Computed values

1. α-quartz SiO₂(0001) with a geminal silanol density of 9.7 nm⁻², etch step (*O)2SiF2 + ClF3(g) → (*O)SiF3 + *OClF2 (ClF3 breaking the Si-O back bond), 1.44 nm² supercell: transition-state theory on HSE06-D3(BJ)//r2SCAN+rVV10 (remark: r2SCAN+rVV10 missed its lab check on barriers; a lower path may exist; this method's largest rise lies between other states) log₁₀ of the barrier-crossing rate (s⁻¹ per free site) from the gas phase at 25 °C and 1 Torr -19.3, log₁₀ of the barrier-crossing rate (s⁻¹ per free site) from the gas phase at 250 °C and 1 Torr -10.9, log₁₀ of the barrier-crossing rate (s⁻¹ per free site) from the gas phase at 600 °C and 1 Torr -6.3, log10 of the rate constant in s⁻¹ for reaction from the adsorbed state at 25 °C -15.2, log10 of the rate constant in s⁻¹ for reaction from the adsorbed state at 250 °C -3.9, log10 of the rate constant in s⁻¹ for reaction from the adsorbed state at 600 °C 2.1